- amorphous In-Zn oxide (In:Zn = 1:2), O atom (of a hydroxyl; neighbours Zn at 1.89 Å (which has 4 O), Zn at 1.94 Å (4 O), Zn at 2.05 Å (4 O); H at 1.060 Å; 1.06 Å from the defect) at interstitial H (charge +1; as a hydroxyl; nearest metals Zn at 2.4 Å, Zn at 2.4 Å, Zn at 2.5 Å, Zn at 2.6 Å and In at 2.6 Å): LAK with a full core hole on r2SCAN geometries (remark: such values missed their lab check; a learned potential made the glass) shift of the onset of the O K-edge absorption (relative to the same atom without the defect) 1.39 eV, shift of the centroid of the O K-edge absorption (relative to the same atom without the defect) 1.20 eV
- amorphous InZnO_x (In/Zn = 1/3), O atom (neighbours In at 2.16 Å (which has 5 O), In at 2.21 Å (5 O), In at 2.32 Å (5 O), Zn at 2.48 Å (5 O); 1.65 Å from the defect) at an O vacancy (charge +2; the missing O was bonded to 3 In and 1 Zn; nearest metals In at 2.0 Å, Zn at 2.3 Å, In at 2.4 Å, In at 2.7 Å and In at 3.5 Å): r2SCAN with half a core hole (remark: such values missed their lab check; a learned potential made the glass; includes a lasting rearrangement of the glass) shift of the onset of the O K-edge absorption (relative to the same atom without the defect) -0.57 eV, shift of the centroid of the O K-edge absorption (relative to the same atom without the defect) -1.16 eV
- amorphous Ga-Zn oxide (Ga:Zn = 1:5), O atom (neighbours Zn at 1.97 Å (which has 3 O), Zn at 1.98 Å (4 O), Zn at 1.98 Å (3 O), Zn at 1.98 Å (4 O); 2.65 Å from the defect) at an O vacancy (charge 0; the missing O was bonded to 4 Zn; nearest metals Zn at 1.5 Å, Zn at 1.8 Å, Zn at 1.9 Å, Zn at 2.5 Å and Zn at 3.3 Å): r2SCAN with a full core hole (remark: such values missed their lab check; a learned potential made the glass) shift of the onset of the O K-edge absorption (relative to the same atom without the defect) -0.10 eV, shift of the centroid of the O K-edge absorption (relative to the same atom without the defect) 0.06 eV
- amorphous GaZnO_x (Ga/Zn = 1/1), O atom (of a hydroxyl; neighbours Zn at 2.05 Å (which has 4 O), Zn at 2.05 Å (4 O), Ga at 2.19 Å (5 O); H at 0.977 Å; 0.98 Å from the defect) at interstitial H (charge +1; as a hydroxyl; nearest metals Zn at 2.4 Å, Zn at 2.4 Å, Zn at 2.5 Å, Ga at 2.6 Å and Ga at 2.7 Å): r2SCAN with half a core hole (remark: such values missed their lab check; a learned potential made the glass; includes a lasting rearrangement of the glass) shift of the onset of the O K-edge absorption (relative to the same atom without the defect) 1.50 eV, shift of the centroid of the O K-edge absorption (relative to the same atom without the defect) 0.98 eV
- amorphous In-Ga-Zn-O (In:Ga:Zn = 10:1:1), O atom (neighbours Zn at 1.86 Å (which has 4 O), In at 2.08 Å (6 O), In at 2.14 Å (4 O); 2.7 Å from the defect) at an O vacancy (charge 0; the missing O was bonded to 2 In, 1 Ga and 1 Zn; nearest metals In at 1.4 Å, Ga at 1.7 Å, In at 2.5 Å, Zn at 2.6 Å and In at 3.5 Å): r2SCAN with a full core hole (remark: such values missed their lab check; a learned potential made the glass) shift of the onset of the O K-edge absorption (relative to the same atom without the defect) -0.30 eV, shift of the centroid of the O K-edge absorption (relative to the same atom without the defect) 0.35 eV
- amorphous GaZnO_x (Ga/Zn = 2/1), O atom (neighbours Ga at 1.85 Å (which has 4 O), Ga at 1.92 Å (4 O), Ga at 1.96 Å (5 O); 2.21 Å from the defect) at an O vacancy (charge +2; the missing O was bonded to 3 Ga; nearest metals Ga at 2.0 Å, Ga at 2.2 Å, Ga at 2.4 Å, Zn at 3.1 Å and Ga at 3.1 Å): LAK with a full core hole on r2SCAN geometries (remark: such values missed their lab check; a learned potential made the glass) shift of the onset of the O K-edge absorption (relative to the same atom without the defect) 0.40 eV, shift of the centroid of the O K-edge absorption (relative to the same atom without the defect) -0.17 eV
- low-density amorphous InGaZnO$_4$ (5.24 g/cm³), hydroxyl's O at interstitial H (charge +1): LAK with a full core hole on r2SCAN geometries (remark: such values missed their lab check; a learned potential made the glass; some sites aren't minima in HSE06; some sites include a lasting rearrangement of the glass) shift of the onset of the O K-edge absorption (relative to the same atom without the defect, highest of 36 sites) 2.81 eV, scatter (1σ) of the shift of the onset of the O K-edge absorption (over 36 sites) 0.31 eV, shift of the onset of the O K-edge absorption (relative to the same atom without the defect, mean over the 5 sites where it's bonded to 1 Ga and 1 Zn) 1.73 eV, shift of the onset of the O K-edge absorption (relative to the same atom without the defect, mean over the 4 sites where it's bonded to 2 In) 1.88 eV, shift of the onset of the O K-edge absorption (relative to the same atom without the defect, mean over the 6 sites where it's bonded to 2 In and 1 Zn) 2.18 eV, shift of the onset of the O K-edge absorption (relative to the same atom without the defect, mean over the 5 sites where it's bonded to 1 In and 1 Ga) 2.07 eV
- amorphous In-Ga-Zn oxide (In:Ga:Zn = 1:1:4), O atom (of a hydroxyl; neighbours Zn at 1.99 Å (which has 4 O), Ga at 2.01 Å (4 O), Zn at 2.25 Å (4 O); H at 0.992 Å; 0.99 Å from the defect) at interstitial H (charge +1; as a hydroxyl; nearest metals Zn at 2.4 Å, Ga at 2.4 Å, Zn at 2.6 Å, In at 2.7 Å and Ga at 3.3 Å): r2SCAN with a full core hole (remark: such values missed their lab check; a learned potential made the glass; includes a lasting rearrangement of the glass) shift of the onset of the O K-edge absorption (relative to the same atom without the defect) 1.85 eV, shift of the centroid of the O K-edge absorption (relative to the same atom without the defect) 0.69 eV